{"compound": "Si-H oxidation in Si(SiH3)(OH)2-H by H2O2 with HF in water (Si cluster model)", "system": "3 extra explicit H2O, preassociated etchant at 1 mol/L, multistep oxidation", "method": "r2SCAN-D4/SMD//B3LYP-D4", "remark": "this method missed its lab check", "Gibbs free energy of activation ΔG‡ at 25 °C for the greatest climb from the reactants or any previously reached minimum [kJ mol⁻¹]": 51.8, "log₁₀(k_TST/s⁻¹) per bond (25 °C, [preassociated etchant] = 1 M)": 3.7}
{"compound": "Rh interstitial in a-ZnSnO3", "system": "averaged over the lowest-energy site in each cell", "method": "r2SCAN", "remark": "not checked against measurements; a learned potential made the glass; charge or spin leaves the guest in some cells; a charge between them is left out, as it didn't stay on the guest; inside a band", "(-1/+3) transition level above the valence band [eV]": 1.41}
{"compound": "GaN(0001) surface precovered with 3/4 ML NH2 and 1/4 ML NH3 atop Ga, with 1.0 HCl per nm² then adsorbed", "system": "surface unit cell of 1.05 nm²", "method": "r2SCAN+rVV10", "remark": "a rebuilt layer, which a real surface needn't reach; the polar slab has an unscreened field", "E_VBM − E_vac for the upper half of the slab [eV]": -5.82, "vacuum-referenced CBM projected on the upper half of the slab [eV]": -2.36}
{"compound": "interstitial Zn near the a-Al2O3/a-InGa3Zn2O8 interface", "system": "4.7 Å into the amorphous InGa3Zn2O8 from interface 2, bonded to 5 O at charge +2", "method": "HSE06", "remark": "one site in one model; the defect moves or rebonds away from this site", "M_tot (spin) for charge state +2 [μ_B]": 0.00, "minimum bond length at the Zn atom (Zn–O bond), charge state +2 [Å]": 1.948, "IAO charge of the Zn atom, charge state +2 [e]": 1.55}
{"compound": "initially clean buckled-dimer Si(100)-p(2×2) with 13.5 F atoms added per nm²", "system": "one impact of a neutral 5 eV F atom, vertical incidence, aimed 0.1 Å from the highest Si, line passing 1.30 Å from an F at z = +0.8 Å and 1.50 Å from an F at z = +0.6 Å (z up from the top), slab 0 K", "method": "r2SCAN+rVV10 on r2SCAN geometries", "remark": "not checked against measurements; one trajectory, not a mean", "long-term energy change, relaxed F-bearing slab and sputtered species at rest, relative to the intact slab plus the free F projectile [eV]": -3.68}
{"compound": "the aqueous cleavage of the Mo-O bond of MoO2(OH)-OMoO2OH (a cluster model of MoO3) by F⁻", "system": "6 further explicit waters, etchant at 1 mol/L, a path on which the metal first binds the new group", "method": "ωB97M-V/SMD//B3LYP-D4", "remark": "this method missed its lab check; rough, as its top isn't a saddle; the metal has fewer neighbors than in many solids, so may react far more easily than its film; the metal may hold too few waters; ωB97M-V's barriers on metals are below measured ones; forms with a further bridge, which can be much lower, were left out", "gas-phase electronic energy term in the Gibbs free energy barrier ΔG‡ at 25 °C [kJ mol⁻¹]": 78.9, "continuum solvation correction ΔΔG_solv to the free-energy barrier at 25 °C [kJ mol⁻¹]": -22.5, "contribution of the zero-point energy change to the free energy of activation at 25 °C [kJ mol⁻¹]": -11.3, "thermal enthalpy term in the activation free energy at 25 °C [kJ mol⁻¹]": -1.0, "−TΔ‡S (25 °C) [kJ mol⁻¹]": -1.1}
{"compound": "amorphous Ga-Zn oxide (Ga:Zn = 5:1)", "system": "O atom (bonded to 2 Ga and 1 Zn; 3.28 Å from the defect) at an O vacancy holding one H (charge -1; as H on metal; the missing O was bonded to 3 Ga; nearest metals Ga at 1.8 Å, Ga at 1.8 Å, Ga at 1.9 Å, Zn at 3.6 Å and Ga at 3.6 Å)", "method": "LAK on r2SCAN geometries", "remark": "such values missed their lab check; a learned potential made the glass; metals trap two of the electrons", "¹⁷O QCC (C_Q) [MHz]": 4.08}
{"compound": "bare m-HfO2(-111) surface", "system": "Cl atom (in Cl2Si; bonded to Si) of the adsorbed product of the step SiCl3* → SiCl2* + Cl* (earlier: Si2Cl6 dissociates at its bond to SiCl3; SiCl3 = trichlorosilyl), adsorbed at an areal density of 0.76/nm²", "method": "r2SCAN+rVV10", "remark": "the product may have lower forms", "bonded Cl–Si distance [Å]": 2.00, "height h above the top non-H atom of the adsorbate-free slab [Å]": 2.9}
{"compound": "the reaction HCOOH* → HCOO* + H* on Rh(211) precovered with 1.7 acac per nm²", "system": "1.78 nm² cell, acac: acetylacetonate", "method": "optB88-vdW//rev-vdW-DF2", "remark": "the same calculation in rev-vdW-DF2 missed its lab check on clean surfaces' barriers", "activation energy (E_a) relative to the adsorbed reactant state [eV]": 0.30, "reverse reaction barrier with respect to separately adsorbed products [eV]": 1.18}
{"compound": "anatase TiO2 co-doped with 1 In on Ti and 1 F on O sites per 16 formula units", "system": "Pmm2 symmetry, lowest in energy of the configurations tested, relaxed at zero stress, axes as in ideal anatase (a ≤ b)", "method": "PBEsol on r2SCAN+rVV10 geometries", "remark": "not checked against measurements", "site-averaged aa component of the O Born effective charge tensor [e]": -3.05, "average Born dynamical charge of O along b [e]": -3.23, "mean Born effective charge Z*_cc of O [e]": -2.80, "site-averaged aa component of the F Born effective charge tensor [e]": -3.34, "average Born dynamical charge of F along b [e]": -0.82, "mean Born effective charge Z*_cc of F [e]": -1.11}
{"compound": "HCOOH* → COOH* + H* step on the (0001) facet of Ru precovered with 1.3 COD per nm²", "system": "1.59 nm² cell, cod: 1,5-cyclooctadiene", "method": "harmonic transition-state theory on optB88-vdW//rev-vdW-DF2", "remark": "the same calculation in rev-vdW-DF2 missed its lab check on clean surfaces' barriers; any barrier to entering the layer is left out", "log₁₀ of the reaction probability per gas-surface collision at 300 °C, without blocking by the layer": -0.5}
{"compound": "amorphous In-Ga-Zn oxide (In:Ga:Zn = 5:1:3)", "system": "Zn atom (bonded to 4 O; 3.52 Å from the defect) at an O vacancy (charge 0; the missing O was bonded to 3 In and 1 Zn; nearest metals Zn at 1.7 Å, In at 2.0 Å, In at 2.2 Å, In at 2.8 Å and Zn at 3.0 Å)", "method": "r2SCAN", "remark": "not checked against measurements; a learned potential made the glass; it may ionize in a larger cell; with the core hole its sign may differ", "initial-state contribution to the Zn 1s binding energy shift from the average over Zn atoms in the defect-free film [eV]": -0.20, "initial-state zinc 1s core-electron binding energy minus that of the same atom without the defect [eV]": 0.05}
{"compound": "bare Ge(100) slab with p(2×2) dimer buckling", "system": "Mo atom (bonded to O and 4 Cl) of intact adsorbed MoOCl4, adsorbed at an areal density of 0.78/nm²", "method": "r2SCAN on r2SCAN+rVV10 geometries", "remark": "at best metastable, as a reacted form is lower; less sure, as electrons probably drifted into a level that the hole pulls down", "final-state Bader charge of Mo, including the core-hole charge [e]": 1.68, "number of electrons gained by the adsorbate on core-hole formation from Bader analysis, which overestimates the charge transfer": 0.58}
{"compound": "4H-SiC", "space_group": "P6_3mc", "system": "fluorine at an interstitial site complexed with titanium on the silicon site (F_i–Ti_Si), 4H polytype, charge +1, nearly C3v symmetry, local vibrational mode: the only one, mainly a stretch of C-F", "method": "RPBE at r2SCAN's lattice", "remark": "may lie within the host's longitudinal optical band", "vibrational frequency in the harmonic approximation [cm-1]": 951}
{"compound": "reconstructed hydroxylated hexagonal La2O3(0001) (OH-terminated) with 5.0 OH/nm² replaced by Br", "system": "surface unit cell of 1.20 nm²", "method": "r2SCAN+rVV10", "remark": "a rebuilt layer, which a real surface needn't reach", "average Bader charge, before surface modification, on surface La atoms that receive 2 added Br [e]": 2.15, "post-modification mean Bader charge of surface La bound to 2 added Br [e]": 2.10, "avg. La-O back bond length, surface before modification, intact bonds, surface La with 2 added Br [Å]": 2.492, "final mean length of surviving La–O back bonds at surface La coordinated by 2 added Br [Å]": 2.543}
{"compound": "clean molybdenum (110) surface", "system": "ordered monolayer of the phosphonic acid C6H2F5O3P (R-PO(OH)2 → RPO3H* + ½ H2, R = pentafluorophenyl), 4.09 molecules per square nanometre, with 2 in the computational cell", "method": "optB88-vdW on rev-vdW-DF2 geometries", "remark": "not checked against measurements; noisy by about 0.05 eV", "work function of the surface without the monolayer [eV]": 4.85}
{"compound": "fourth intermediate in the aqueous cleavage of the Si-N bond of Si(NH2)F2-NHSiH3 (a cluster model of silicon nitride) by water (helped by NH3)", "system": "3 further explicit waters, etchant at 1 mol/L, associative path; at this point: adduct", "method": "ωB97M-V/SMD//B3LYP-D4", "Wiberg bond order between the central Si and the leaving N": 0.60, "IAO net charge q(Si) of the central atom [e]": 1.85, "IAO charge q(N) of the leaving atom [e]": -1.15}
{"compound": "GaAlAs2:Cd (P-4m2, 12.5% of Al sites, [Cd] = 1.4×10²¹ cm⁻³)", "system": "ordered-alloy model without spin-orbit coupling, periodic arrangement of neutral dopant atoms, undoped bulk r2SCAN cell dimensions", "method": "LAK on r2SCAN geometries", "remark": "not checked against measurements", "Γ-valley energy relative to the conduction band minimum in the undoped host [eV]": 0.142, "change from undoped to doped in the band-edge-referenced energy of the conduction valley at k = 0 [eV]": -0.031, "energy of the electron valley a fraction 0.94 from Γ toward M, referenced to the CBM, undoped host [eV]": 0.247, "change on doping in the energy of the conduction valley at 0.94 of the way from Γ to M relative to the band edge [eV]": 0.056}
{"compound": "bare Cu(111)", "system": "C atom (bonded to H, N and 2 C; one of 2 alike) of intact adsorbed (di-sec-butylamino)silane, coverage 1.14 per nm²", "method": "RPBE ΔSCF on r2SCAN+rVV10 geometries", "remark": "its lab check passed, but had no case like this; the hole is probably overscreened in this small cell", "C 1s binding energy (referenced to the Fermi level, calibrated to one measured line) [eV]": 285.67}
{"compound": "amorphous In2O3", "system": "In atom (with a share of the trapped electrons; neighbours O at 2.08, 2.08, 2.19 and 2.25 Å; nearest metal In at 2.88 Å; 1.7 Å from the defect) at an O vacancy (charge 0; the missing O was bonded to 4 In; nearest metals In at 1.7 Å, In at 2.2 Å, In at 2.3 Å, In at 2.6 Å and In at 3.8 Å)", "method": "LAK on r2SCAN geometries", "remark": "such values missed their lab check, which had only other elements; a learned potential made the glass; it may ionize in a larger cell; includes a lasting rearrangement of the glass; the sign means little, as η is near 1", "C_Q (e²qQ/h) of ¹¹⁵In [MHz]": -181, "EFG asymmetry parameter η": 0.92}
{"compound": "product complex for the gas-phase ligand-exchange reaction SiBr2(CH3)2 + Al(CH3)3 → SiBr(CH3)3 + Al(CH3)2Br", "system": "2S+1 = 1", "method": "ωB97X-D3(BJ)", "entropy change from the isolated reactants at 298 K and 1 bar [J/(mol K)]": -167.7, "Br–Al bond length (additional bond between the reactants) [Å]": 2.63, "Mayer bond order for the additional inter-reactant Br-Al bond": 0.38, "q_Hirshfeld (first reactant fragment) [e]": 0.06}
{"compound": "amorphous In-Ga-Zn oxide (In:Ga:Zn = 1:3:6)", "system": "O atom (neighbours Ga at 1.81 Å (which has 4 O), Zn at 1.96 Å (5 O), In at 2.11 Å (6 O)), defect-free, quenched sample 6, 1 eV broadening, energy scale calibrated to ZnO's measured peak", "method": "r2SCAN with half a core hole", "remark": "such values missed their lab check; a learned potential made the glass", "leading-edge position of the O K-edge XAS at σ_abs = 0.25 Mb [eV]": 532.11, "centre of gravity of the oxygen K-edge X-ray absorption spectrum over 528–548 eV [eV]": 538.72, "O K-edge XAS peak position (1st of 3 peaks) [eV]": 536.2, "energy position of oxygen K-edge XANES peak 2 of 3 [eV]": 539.4, "O K-edge absorption peak energy (3rd of 3 peaks) [eV]": 544.5}
{"compound": "gaseous MoMeCl4", "system": "name: tetrachloro(methyl)molybdenum", "method": "binary-encounter-Bethe (BEB) theory on G0W0 levels//ωB97X-D3(BJ)", "remark": "not checked against measurements", "total electron impact ionisation cross-section at 70 eV [Å²]": 22.1, "total electron impact ionisation cross-section at 100 eV [Å²]": 21.2, "total electron impact ionisation cross-section at 200 eV [Å²]": 16.4, "total electron impact ionisation cross-section at 500 eV [Å²]": 9.44, "total electron impact ionisation cross-section at 1000 eV [Å²]": 5.67}
{"compound": "O_i defect in amorphous Ga-Zn oxide, cation ratio Ga:Zn = 1:2", "system": "charge -2, as an oxide ion, with O bonded to Zn at 1.92 Å, Zn at 1.92 Å, Zn at 1.95 Å, Zn at 2.09 Å", "method": "r2SCAN", "remark": "a learned potential made the glass", "maximum harmonic wavenumber ν̃_max of the defect atoms, host held fixed [cm-1]": 544, "Bader charge on that O atom [e]": -1.29}
{"compound": "bare CoO(100)", "system": "reaction CoCl2* + CO(g) → CoCl2(CO)* at a top Co atom (originally bonded to 5 O), 1.42 nm² cell", "method": "RPBE//r2SCAN+rVV10", "remark": "not checked against measurements; a state may be metastable; another spin state is close in energy; its electronic state is in doubt", "reaction energy for uptake of the ligand [eV]": -0.92}
{"compound": "α-cristobalite SiO2(101) surface with 4.9 NH2 groups per nm²", "system": "surface N atom (bonded to H and Si, and to Zr of the adsorbate; accepting an H bond from N; level with the adsorbate-free surface's top heavy atom) beside the adsorbed product of the step N-H* + Zr(NMe2)4 → N-Zr(NMe2)3* + HNMe2, adsorbed at an areal density of 0.61/nm²", "method": "HSE06 ΔSCF on r2SCAN+rVV10 geometries", "remark": "its lab check passed, but had no case like this; one of several forms of this termination; the surface is metastable, as it has a lower form; the product may have lower forms", "N 1s core-level binding energy (CLBE, from the surface's pre-adsorption vacuum level, aligned to one measured peak) [eV]": 401.22}
{"compound": "Ta occupying the Al sublattice at the Σ9 (221)[1-10] symmetric tilt boundary of CsCl-structured NiAl", "system": "solute concentration per unit boundary area: 4.06 nm⁻²", "method": "LAK + Landauer transport", "remark": "the same calculation in r2SCAN missed its lab check on pure metals' clean boundaries; a lower structure may exist; may not be converged", "segregation-induced change in GB specific resistance [fΩ m²]": 0.33, "area-specific resistance [fΩ m²]": 1.51, "1 − T̄ (T̄ = mean electron transmission probability) [%]": 61.4, "Landauer–Büttiker conductance per unit area [×10¹⁵ S/m²]": 0.4076}
{"compound": "gas-phase adduct of Nb(CH3)3Cl2 with N2H4 preceding protonolysis to Nb(NH2NH)(CH3)2Cl2 and CH4", "system": "2S+1 = 1", "method": "ωB97X-D3(BJ)", "entropy change from the isolated reactants at 298 K and 1 bar [J/(mol K)]": -205.2, "q_Hirshfeld (first reactant fragment) [e]": -0.41}
{"compound": "isolated Cu adatom on Al(111) whose top layer contains Pd at a fraction of 1/4", "method": "transition-state theory on RPBE with r2SCAN+rVV10's prefactor", "remark": "not checked against measurements; a lower route may have been missed; a lower site may have been missed; the adatom is metastable, as it's lower once it enters or rearranges the surface; the adatom is partly embedded, or the surface buckles under it; probably depends on the cell's size; the added element's arrangement is assumed", "surface-diffusion hop rate per path, lowest-barrier direction, 25 °C [s⁻¹]": 470000, "surface-diffusion hop rate per path, lowest-barrier direction, 100 °C [s⁻¹]": 1.2e+07, "surface-diffusion hop rate per path, lowest-barrier direction, 250 °C [s⁻¹]": 4.8e+08, "surface-diffusion hop rate per path, lowest-barrier direction, 400 °C [s⁻¹]": 3.7e+09}
{"compound": "amorphous Ta2O5 with 4.7 OH/nm²", "system": "reaction O-Zr(NEtMe)3* + H2O → O-Zr(NEtMe)2(OH)* + HNEtMe (co-reactant's ligand exchange; following O-H* + Zr(NEtMe)4 → O-Zr(NEtMe)3* + HNEtMe; the grafted Zr is bonded to one O and one OH of the surface), surface cell area 1.27 nm²", "method": "RPBE//r2SCAN+rVV10", "remark": "not checked against measurements; one patch of a glass that a learned potential made", "adsorption energy before reaction (negative if bound) [eV]": -0.43, "energy of reaction from isolated reactants to isolated products, at the best site identified [eV]": -1.14}
{"compound": "a-InGaZnO (In:Ga:Zn = 4:1:1)", "system": "O atom (bonded to 3 In, 1 Ga and 1 Zn; to 3 In and 1 Ga without the defect; 2.65 Å from the defect) at an O vacancy holding two H (charge 0; as two H on metals; the missing O was bonded to 3 In and 1 Zn; nearest metals In at 2.2 Å, Zn at 2.2 Å, In at 2.3 Å, In at 2.5 Å and Ga at 3.2 Å)", "method": "r2SCAN", "remark": "not checked against measurements; a learned potential made the glass; with the core hole its sign may differ", "initial-state contribution to the O 1s binding energy shift from the average over O atoms in the defect-free film [eV]": -0.26, "initial-state oxygen 1s core-electron binding energy minus that of the same atom without the defect [eV]": 0.08}
{"compound": "the gas-phase ligand exchange GeH4 + BCl3 → GeH3Cl + BHCl2", "method": "ωB97X-D3(BJ)", "Ge-Cl distance (new bond, first product) [Å]": 2.15, "Mayer bond index for the Ge-Cl bond formed in the first product": 1.01, "Hirshfeld atomic charge of germanium in product 1 [e]": 0.33, "new B–H bond length in the second product [Å]": 1.19, "B-H Mayer BO (bond formed, product 2)": 0.98, "q(B) (Hirshfeld, second product) [e]": 0.16}